When HfTi$_{3}$Bi (#12) is calculated with r²SCAN, the electrons per atom (filled shells, Bi 6p) is 3.8 and the band centre from the Fermi level (filled shells, Bi 6p) is -3.37 eV. When La$_{5}$Ir$_{2}$AuIn$_{2}$ (#127) is calculated with r²SCAN, the electrons per atom (filled shells, La 5d) is 2.1, the band centre from the Fermi level (filled shells, La 5d) is -2.35 eV, the electrons per atom (filled shells, La 4f) is 0.2, the band centre from the Fermi level (filled shells, La 4f) is -2.00 eV, the electrons per atom (filled shells, Ir 5d) is 7.9 and the band centre from the Fermi level (filled shells, Ir 5d) is -2.71 eV. When C20H14ClNO3 (P-1) is calculated with r²SCAN+rVV10, the electrons per atom (filled shells, C 2p) is 2.7, the band centre from the valence band top (filled shells, C 2p) is -5.15 eV, the electrons per atom (filled shells, H 1s) is 0.6, the band centre from the valence band top (filled shells, H 1s) is -6.24 eV, the electrons per atom (filled shells, O 2p) is 4.5 and the band centre from the valence band top (filled shells, O 2p) is -4.92 eV. When VP$_{5}$O$_{15}$ (#7) is calculated with r²SCAN+rVV10, the electrons per atom (filled shells, V 3d) is 2.9, the band centre from the valence band top (filled shells, V 3d) is -4.03 eV, the electrons per atom (filled shells, P 3p) is 1.1, the band centre from the valence band top (filled shells, P 3p) is -6.47 eV, the electrons per atom (filled shells, O 2p) is 4.8 and the band centre from the valence band top (filled shells, O 2p) is -3.92 eV. We ran r²SCAN on Ta2V4In3C3 (C2/c) and found that its electrons per atom (filled shells, Ta 5d) is 4.0, its band centre from the Fermi level (filled shells, Ta 5d) is -3.53 eV, its electrons per atom (filled shells, V 3d) is 3.9, its band centre from the Fermi level (filled shells, V 3d) is -2.40 eV, its electrons per atom (filled shells, In 5s) is 1.1 and its band centre from the Fermi level (filled shells, In 5s) is -6.25 eV. When Sc$_{2}$ZnSi$_{2}$ (#12) is calculated with r²SCAN, the electrons per atom (filled shells, Sc 3d) is 2.0, the band centre from the Fermi level (filled shells, Sc 3d) is -1.92 eV, the electrons per atom (filled shells, Zn 3d) is 9.9, the band centre from the Fermi level (filled shells, Zn 3d) is -8.05 eV, the electrons per atom (filled shells, Si 3p) is 3.4 and the band centre from the Fermi level (filled shells, Si 3p) is -3.38 eV. We ran r²SCAN on CaMg$_{2}$Cu$_{3}$ (#194) and found that its electrons per atom (filled shells, Cu 3d) is 9.9 and its band centre from the Fermi level (filled shells, Cu 3d) is -2.99 eV. When Rb$_{4}$BaGe$_{3}$O$_{9}$ (#5) is calculated with r²SCAN, the electrons per atom (filled shells, Rb 4p) is 6.0, the band centre from the valence band top (filled shells, Rb 4p) is -9.14 eV, the electrons per atom (filled shells, Ba 5p) is 5.9, the band centre from the valence band top (filled shells, Ba 5p) is -10.10 eV, the electrons per atom (filled shells, Ge 4s) is 0.6 and the band centre from the valence band top (filled shells, Ge 4s) is -6.59 eV. When BeS (#160) is calculated with r²SCAN, the electrons per atom (filled shells, S 3p) is 4.5 and the band centre from the valence band top (filled shells, S 3p) is -2.75 eV. We ran r²SCAN on Pd7AuGe2 (I4/mmm) and found that its electrons per atom (filled shells, Ge 4p) is 2.6 and its band centre from the Fermi level (filled shells, Ge 4p) is -4.45 eV. When Y2Mn4Cu3C3 (C2/c) is calculated with r²SCAN, the electrons per atom (filled shells, Y 4d) is 2.2, the band centre from the Fermi level (filled shells, Y 4d) is -3.15 eV, the electrons per atom (filled shells, Mn 3d) is 5.7, the band centre from the Fermi level (filled shells, Mn 3d) is -2.86 eV, the electrons per atom (filled shells, Cu 3d) is 9.7 and the band centre from the Fermi level (filled shells, Cu 3d) is -3.02 eV. We ran r²SCAN on CaAg$_{2}$Zn$_{2}$ (#139) and found that its electrons per atom (filled shells, Ag 4d) is 9.9, its band centre from the Fermi level (filled shells, Ag 4d) is -5.19 eV, its electrons per atom (filled shells, Zn 3d) is 10 and its band centre from the Fermi level (filled shells, Zn 3d) is -7.55 eV. We ran r²SCAN on TbBS$_{3}$ (#33) and found that its electrons per atom (filled shells, Tb 5d) is 1.7, its electrons per atom (filled shells, B 2p) is 2.2, its electrons per atom (filled shells, S 3p) is 4.5 and its band centre from the valence band top (filled shells, S 3p) is -2.42 eV. We ran r²SCAN on Ca6AlSi2 (Immm) and found that its electrons per atom (filled shells, Al 3p) is 3.5, its band centre from the Fermi level (filled shells, Al 3p) is -0.88 eV, its electrons per atom (filled shells, Si 3p) is 4.0 and its band centre from the Fermi level (filled shells, Si 3p) is -1.69 eV. When MgCu$_{8}$ (#139) is calculated with r²SCAN, the electrons per atom (filled shells, Cu 3d) is 9.8 and the band centre from the Fermi level (filled shells, Cu 3d) is -3.10 eV. We ran r²SCAN on Hf$_{2}$Pt$_{9}$Bi (#123) and found that its electrons per atom (filled shells, Bi 6p) is 3.0 and its band centre from the Fermi level (filled shells, Bi 6p) is -5.42 eV. We ran r²SCAN+U+rVV10 on RbBaFe$_{2}$Br$_{8}$ (#2) and found that its electrons per atom (filled shells, Br 4p) is 5.6 and its band centre from the Fermi level (filled shells, Br 4p) is -2.46 eV. We ran r²SCAN on CaYPd$_{5}$Si$_{2}$ (#123) and found that its electrons per atom (filled shells, Y 4d) is 1.9, its band centre from the Fermi level (filled shells, Y 4d) is -2.96 eV, its electrons per atom (filled shells, Pd 4d) is 9.4, its band centre from the Fermi level (filled shells, Pd 4d) is -3.20 eV, its electrons per atom (filled shells, Si 3p) is 3.0 and its band centre from the Fermi level (filled shells, Si 3p) is -3.71 eV. When Mg$_{6}$GaAl$_{2}$ (#15) is calculated with r²SCAN, the electrons per atom (filled shells, Ga 4s) is 1.7, the band centre from the Fermi level (filled shells, Ga 4s) is -6.24 eV, the electrons per atom (filled shells, Ga 4p) is 3.5, the band centre from the Fermi level (filled shells, Ga 4p) is -2.46 eV, the electrons per atom (filled shells, Al 3p) is 2.9 and the band centre from the Fermi level (filled shells, Al 3p) is -3.27 eV. We ran r²SCAN+rVV10 on LaHBrF (#166) and found that its electrons per atom (filled shells, La 5d) is 1.4, its band centre from the valence band top (filled shells, La 5d) is -2.13 eV, its electrons per atom (filled shells, La 4f) is 0.2, its band centre from the valence band top (filled shells, La 4f) is -1.58 eV, its electrons per atom (filled shells, H 1s) is 1.1 and its band centre from the valence band top (filled shells, H 1s) is -1.02 eV. We ran r²SCAN on ScPd$_{4}$Ag$_{3}$ (#139) and found that its electrons per atom (filled shells, Sc 3d) is 1.7, its band centre from the Fermi level (filled shells, Sc 3d) is -2.92 eV, its electrons per atom (filled shells, Pd 4d) is 9.4, its band centre from the Fermi level (filled shells, Pd 4d) is -2.67 eV, its electrons per atom (filled shells, Ag 4d) is 9.8 and its band centre from the Fermi level (filled shells, Ag 4d) is -4.70 eV. We ran r²SCAN on Na$_{2}$TiV$_{2}$Se$_{6}$ (#2) and found that its electrons per atom (filled shells, Ti 3d) is 2.6, its band centre from the valence band top (filled shells, Ti 3d) is -2.98 eV, its electrons per atom (filled shells, V 3d) is 3.7, its band centre from the valence band top (filled shells, V 3d) is -1.80 eV, its electrons per atom (filled shells, Se 4p) is 4.7 and its band centre from the valence band top (filled shells, Se 4p) is -3.00 eV. We ran r²SCAN on Y$_{5}$Si$_{2}$Bi (#140) and found that its electrons per atom (filled shells, Y 4d) is 2.1, its band centre from the Fermi level (filled shells, Y 4d) is -1.84 eV, its electrons per atom (filled shells, Si 3p) is 3.2, its band centre from the Fermi level (filled shells, Si 3p) is -2.24 eV, its electrons per atom (filled shells, Bi 6s) is 1.6 and its band centre from the Fermi level (filled shells, Bi 6s) is -11.47 eV. When Ca$_{2}$RuAuN (#123) is calculated with r²SCAN, the electrons per atom (filled shells, Ru 4d) is 7.2, the band centre from the Fermi level (filled shells, Ru 4d) is -1.96 eV, the electrons per atom (filled shells, Au 5d) is 9.9, the band centre from the Fermi level (filled shells, Au 5d) is -4.39 eV, the electrons per atom (filled shells, N 2p) is 4.3 and the band centre from the Fermi level (filled shells, N 2p) is -4.55 eV. When NaTl$_{2}$HgCl$_{5}$ (#36) is calculated with r²SCAN+rVV10, the electrons per atom (filled shells, Tl 6s) is 1.9, the band centre from the valence band top (filled shells, Tl 6s) is -3.15 eV, the electrons per atom (filled shells, Tl 6p) is 0.8, the electrons per atom (filled shells, Hg 5d) is 10, the band centre from the valence band top (filled shells, Hg 5d) is -5.82 eV and the electrons per atom (filled shells, Cl 3p) is 5.5. We ran r²SCAN on Ca2Ni4GaGe3 (P-4m2) and found that its electrons per atom (filled shells, Ge 4s) is 1.5, its band centre from the Fermi level (filled shells, Ge 4s) is -9.01 eV, its electrons per atom (filled shells, Ge 4p) is 3.3 and its band centre from the Fermi level (filled shells, Ge 4p) is -3.26 eV. We ran r²SCAN+U on La$_{2}$NpO$_{6}$ (#12) and found that its electrons per atom (filled shells, La 5d) is 1.1, its band centre from the valence band top (filled shells, La 5d) is -2.60 eV, its electrons per atom (filled shells, La 4f) is 0.2, its band centre from the valence band top (filled shells, La 4f) is -1.63 eV, its electrons per atom (filled shells, Np 6d) is 1.5 and its band centre from the valence band top (filled shells, Np 6d) is -4.19 eV. We ran r²SCAN+rVV10 on Ni5SnTe2 (I4/mmm) and found that its electrons per atom (filled shells, Te 5s) is 1.8, its band centre from the Fermi level (filled shells, Te 5s) is -12.00 eV, its electrons per atom (filled shells, Te 5p) is 4.3 and its band centre from the Fermi level (filled shells, Te 5p) is -3.82 eV. When Pd$_{12}$Au$_{6}$Sb (#148) is calculated with r²SCAN, the electrons per atom (filled shells, Pd 4d) is 9.4, the band centre from the Fermi level (filled shells, Pd 4d) is -2.27 eV, the electrons per atom (filled shells, Au 5d) is 9.7, the band centre from the Fermi level (filled shells, Au 5d) is -4.03 eV, the electrons per atom (filled shells, Sb 5s) is 1.5 and the band centre from the Fermi level (filled shells, Sb 5s) is -10.40 eV. We ran r²SCAN+rVV10 on Ba₆Sb₂AsBr₃ (C2/m) and found that its electrons per atom (filled shells, Ba 5p) is 6.0, its band centre from the valence band top (filled shells, Ba 5p) is -13.21 eV, its electrons per atom (filled shells, Sb 5s) is 1.8, its band centre from the valence band top (filled shells, Sb 5s) is -7.25 eV, its electrons per atom (filled shells, Sb 5p) is 5.0 and its band centre from the valence band top (filled shells, Sb 5p) is -0.42 eV. When Ca$_{2}$RhIrZn (#44) is calculated with r²SCAN, the electrons per atom (filled shells, Rh 4d) is 8.8, the band centre from the Fermi level (filled shells, Rh 4d) is -2.16 eV, the electrons per atom (filled shells, Ir 5d) is 8.6, the band centre from the Fermi level (filled shells, Ir 5d) is -2.25 eV, the electrons per atom (filled shells, Zn 3d) is 10 and the band centre from the Fermi level (filled shells, Zn 3d) is -7.12 eV. We ran r²SCAN on Ca2In5Sn (Pbam) and found that its electrons per atom (filled shells, In 5s) is 1.3, its band centre from the Fermi level (filled shells, In 5s) is -5.07 eV, its electrons per atom (filled shells, In 5p) is 2.1, its band centre from the Fermi level (filled shells, In 5p) is -2.86 eV, its electrons per atom (filled shells, Sn 5s) is 1.6 and its band centre from the Fermi level (filled shells, Sn 5s) is -6.92 eV.